WC (10-10) on top of HgCdTe2 (001) [zincblende (100)] was studied in r2SCAN+rVV10, where its smallest cross-interface atomic separation equals 2.35 Å and its interface dipole equals 0.18 eV.